| compound | space group | system | theory | remark | result |
|---|---|---|---|---|---|
| NaCl-type AlN with 4.17% Ca and 2.08% Ta substitution on the cation sublattice | - | cell and ions relaxed to zero stress, single Al45Ca2TaN48 SQS cell | LDA | not checked against measurements | lattice constant a 4.061 Å |
| α-cristobalite SiO2(101) with 4.9 F per nm² | - | etch step (*O)SiF3 + *Si-F → *O-*Si + SiF4(g) (SiF4 leaving, with a neighbour's F; once the site has reacted with 2 HF), 1.63 nm² cell | RPBE//r2SCAN+rVV10 | not checked against measurements | reaction energy (to the adsorbed products, before desorption) 2.47 eV |
| polar orthorhombic (Pca21) ZrO2 with Ni on 3.12% of the cation sites and compensating vacancies on 1.56% of the O sites | - | stress-free, one quasi-random Zr31NiO63 cell | HSE06 | not checked against measurements | mean optical permittivity 4.64 |
| 4H-SiC | P63mc | Cl on C's site next to interstitial H, 4H polytype, charge -1, spin 1/2, on the hexagonal site of C, about C1 symmetry | DD-PBE0 on HSE06 geometries | - | net spin on all the C atoms 0.32 electrons; net spin on all the Cl atoms 0.02 electrons; net spin on all the H atoms 0.00 electrons; net spin on all the Si atoms 0.66 electrons |